Simulation summary

CH$_3$CH$_2$CHCH$_2$ adsorbate on Ir(111)
functional: r²SCAN+rVV10//rev-vdW-DF2
remark: the same calculation in rev-vdW-DF2 missed its lab check
chemisorption or physisorption energy (negative if bound): -1.67 eV
ΔE$_f$ [CH$_4$(g)/H$_2$(g) reference]: 2.22 eV

RuSi in No. 221, 0.2 at.% Ru-rich
functional: r²SCAN + transition-state theory with r²SCAN vibrations
remark: this method missed its lab check on diffusion in compounds; a lower path may exist
local Arrhenius slope at 300 °C, as an activation energy, of the net-transport (not tracer) diffusivity of Si: 1.95 eV
log10 of the mass-transport (non-tracer) diffusion coefficient of Si in cm²/s at 100 °C: -29.7
log10 of the mass-transport (non-tracer) diffusion coefficient of Si in cm²/s at 300 °C: -20.5
log10 of the mass-transport (non-tracer) diffusion coefficient of Si in cm²/s at 400 °C: -17.9
diffusion prefactor D$_0$ for net transport of silicon, not tracer: 0.0004 cm²/s
diffusion activation volume of Si, net mass transport rather than tracer: 0.56 atomic volumes

gaseous TaCl3(OEt), name: trichloro(ethoxo)tantalum
functional: ωB97X-D3(BJ)
Ta Hirshfeld charge: 0.60 e
net charge on each Cl atom from Hirshfeld population analysis: -0.18 e
stockholder (Hirshfeld) charge on the EtO ligand: -0.06 e
net Hirshfeld spin population at the Ta site: 0.79
Hirshfeld ρ$_s$ per Cl atom: 0.05
Hirshfeld spin population on the ethoxy ligand: 0.04

aqueous cleavage of the Si-O bond of SiH(OSiH3)2-OSiH3 (a cluster model of hydrogen silsesquioxane) by acid hydrolysis with H3O⁺, 3 additional explicit waters, etchant concentration 1 mol/L, associative mechanism, alternative to the lowest-energy path located
functional: LC-ωPBE-D3(BJ)/SMD//B3LYP-D4
remark: this method missed its lab check; probably too high, as the hydronium must stay beside the bond
maximum Gibbs energy rise from the reactants or any minimum to a later transition state at 25 °C: 91.8 kJ mol⁻¹

the aqueous half-reaction [VF4(H2O)2]⁻ + e⁻ ⇌ [VF4(H2O)2]²⁻
functional: PBE0-D3(BJ)/SMD//B3LYP-D4 with 12 explicit outer waters
remark: the method's mean absolute error on like measurements is 0.19 V
standard half-cell reduction potential versus SHE: -1.00 V

single Ru adatom on the W_0.75Cr_0.25 top layer of W(110)
functional: r²SCAN+rVV10
remark: this method missed its lab check on metal adatoms; the slab's magnetism may be an artefact; the added element's arrangement is assumed
energy of adsorption from the free atom (negative for stable adsorption): -6.615 eV

gas-phase dissociative electron attachment e⁻ + Pd(hfac)2 → Pd(hfac)⁻ + hfac, hfac: hexafluoroacetylacetonato
functional: PBE0-D3(BJ)//ωB97X-D3(BJ)
remark: not checked against measurements
thermochemical reaction threshold ΔE(0 K): 1.78 eV

zincblende GaP, B replacing Ga
functional: r²SCAN
distance between B and its nearest neighbor P in the 0 charge state: 2.08 Å
distance of the B atom from the lattice site, charge 0: 0.02 Å

the gas-phase reaction WO2(NH2)2 → WO2(NH2) + NH2
functional: a collision-limit estimate on ωB97M-V//PBE0-D3(BJ)
remark: not checked against measurements
upper bound on log10(k∞/s⁻¹) at 200 °C: -26.7
upper bound on log10(k∞/s⁻¹) at 300 °C: -18.8
upper bound on log10(k∞/s⁻¹) at 400 °C: -13.3

amorphous In-Ga-Zn-O (In:Ga:Zn = 4:2:3), O atom (bonded to 1 In, 1 Ga and 2 Zn; 3.82 Å from the defect) at interstitial H (charge +1; as a hydroxyl; nearest metals Zn at 2.4 Å, Zn at 2.5 Å, Zn at 2.6 Å, In at 2.8 Å and In at 3.6 Å)
functional: HSE06 on r²SCAN geometries
remark: such values missed their lab check; a learned potential made the glass; includes a lasting rearrangement of the glass
¹⁷O quadrupole coupling constant (C_Q): -1.40 MHz

amorphous HfO$_2$ with 6.7 OH/nm², band of the bend of OH bonded to two Hf (the 2nd highest in wavenumber of 5 such; 2 modes per cell), cell area 1.2 nm²
functional: GGA-PBEsol
remark: not checked against measurements; one small patch, and a learned potential made the glass; rough, from few k-points
infrared band strength per cell, summed over the two in-plane axes: 330 km/mol

amorphous Si$_3$N$_4$ with 4.3 NH$_2$ and 4.3 NH per 100 Å² of surface, reaction C5H7O2* + H2O → Hacac + OH* at a full inhibitor layer of acetylacetone (enol) (bound by Hacac + NH2* → C5H7O2* + NH3; 3.4 per nm²), 1.16 nm² supercell
functional: ωB97M-V//r²SCAN+rVV10
remark: r2SCAN+rVV10 missed its lab check on layers' densities and losses; a higher saddle may lie on the way; its edge-sharing tetrahedra may be unusually reactive; one patch of a glass that a learned potential made; the slab has a lower form
activation barrier from the adsorbed state: 1.09 eV
TS energy relative to separated reactants: 0.76 eV

P42/nmc tetragonal ZrO$_2$, Co on 6.25% of cation sites, compensating O vacancies on 3.12% of O sites, relaxed lattice parameters and positions (zero stress), one Zr$_{30}$Co$_2$O$_{62}$ SQS, no configurational averaging
functional: HSE
remark: the same calculation in r2SCAN+rVV10 missed its lab check
average clamped static dielectric constant: 41.7
ε$_{min}$^S (static, smallest principal value): 20.4
median principal value of the static relative permittivity tensor, constant strain: 45.1
highest principal component of the static clamped-strain permittivity: 59.5

NZr in No. 225, interstitial Zn
functional: r²SCAN
remark: not checked against measurements; it pushes an atom of N off its site
heat of solution of Zn from bulk zinc: 7.92 eV

isolated neutral Kr–Ru atom pair, lowest-energy electronic solution found, classical scattering integral over the repulsive part of the pair potential, energy as E$_{CM}$
functional: scalar-relativistic CCSD(T)
remark: not checked against measurements; less sure, as one determinant describes the pair poorly
transport cross-section σ$_{tr}$ at E = 100 eV: 4.69 Å²
transport cross-section σ$_{tr}$ at E = 300 eV: 3.01 Å²
transport cross-section σ$_{tr}$ at E = 1000 eV: 1.65 Å²
transport cross-section σ$_{tr}$ at E = 3000 eV: 0.858 Å²

Si–C scission (cluster: Si(OH)F$_2$-CH$_3$, model for: low-k OSG, etchant: HF, solvent: water), 3 additional explicit waters, etchant concentration 1 mol/L, associative mechanism, alternative to the lowest-energy path located
functional: DLPNO-CCSD(T)/CBS//B3LYP-D4 plus ωB97M-V/SMD solvation
remark: this method missed its lab check
maximum Gibbs energy rise from the reactants or any minimum to a later transition state at 25 °C: 157.0 kJ mol⁻¹

fluorinated cubic bixbyite In$_2$O$_3$(111) (initial bridging F density 3.4 nm⁻²) at an adsorbed HF coverage of 0.6 nm⁻², 1.78 nm² surface cell
functional: r²SCAN+rVV10
number of cleaved back bonds in the supercell: 0.0

amorphous SiO$_2$ with 4.1 OH/nm², reaction O-[C3H9Si]* + InMe3 → O-InMe2* + [C3H9Si]Me (InMe3 = trimethylindium) at a full inhibitor layer of (dimethylamino)trimethylsilane (bound by SiMe3(NMe2) + H* → SiC3H9* + C2H7N; 2.8 per nm²), 1.45 nm² supercell
functional: r²SCAN+rVV10
remark: one patch of a glass that a learned potential made; the slab has a lower form
Bader atomic charge of the O atom taking part in the reaction, at the transition state: -1.64 e
Bader atomic charge of the Si atom taking part in the reaction, at the transition state: 2.90 e
Bader atomic charge of the In atom taking part in the reaction, at the transition state: 1.38 e
Bader atomic charge of the C atom taking part in the reaction, at the transition state: -0.54 e

amorphous oxide of Ga and Zn in the atomic ratio 1:1, O atom (neighbours Ga at 1.82 Å (which has 4 O), Zn at 1.92 Å (4 O), Zn at 1.97 Å (4 O); 2.42 Å from the defect) at interstitial H (charge 0; as H on metal; nearest metals Zn at 1.8 Å, Zn at 1.9 Å, Zn at 2.2 Å, Zn at 2.6 Å and Zn at 2.8 Å)
functional: r²SCAN
remark: a learned potential made the glass; the structure isn't a minimum in HSE06; this form is never the stable one in HSE06
¹⁷O isotropic hyperfine coupling constant: -39.9 MHz
principal ¹⁷O hyperfine coupling constant of smallest magnitude: -21.4 MHz
intermediate-magnitude principal value of the ¹⁷O hyperfine tensor: -21.8 MHz
¹⁷O hyperfine principal value (largest in magnitude): -76.7 MHz

an intermediate of the gas-phase ligand exchange AlF3 + AlH(CH3)2 → AlHF2 + Al(CH3)2F, singlet, with both the old and the new bonds
functional: r²SCAN-D4//ωB97X-D3(BJ)
remark: not checked against measurements
H$_{rel}$ (298 K, separated reactants as zero): -183.1 kJ mol⁻¹

w-GaN:Sc with Sc at 25% of cation sites, located in every other (0001) cation plane, homogeneous ferroelectric switching via the layered hexagonal (h-BN-like) state, Ga$_{36}$Sc$_{12}$N$_{48}$ supercell, zero external stress
functional: LDA
remark: the same calculation in r2SCAN+rVV10 missed its lab check; real films switch at far lower fields
E$_c$,int from the path's maximum slope, forward direction: 28.9 MV/cm
theoretical intrinsic coercivity from the steepest slope of the polarization-reversal path, backward: 28.9 MV/cm

clean Al(111), O atom (in C5MoO5; bonded to C; one of 5 alike) of the adsorbed product of the step Mo(CO)6 → Mo(CO)5* + CO*, surface concentration Γ = 0.91 nm⁻²
functional: r²SCAN ΔSCF on r²SCAN+rVV10 geometries
remark: its lab check passed, but had no case like this; the product may have lower forms
O 1s core-level binding energy (CLBE, Fermi-level reference, aligned to one measured peak): 532.77 eV

Re in P63/mmc, dissolved Ru
functional: PBEsol on r²SCAN geometries
remark: the same calculation in r2SCAN missed its lab check on differences between solutes
equilibrium vacancy-mechanism diffusion activation energy Q, measured from its lowest-energy site: 5.47 eV

gaseous In(O2CH)2, name: bis(formato)indium
functional: ωB97X-D3(BJ)
min. In-O distance (centre to ligand): 2.214 Å
longest centre–ligand distance r$_{max}$(In–O): 2.284 Å
smallest ∠(O–In–O): 59 °
widest O–In–O angle: 137 °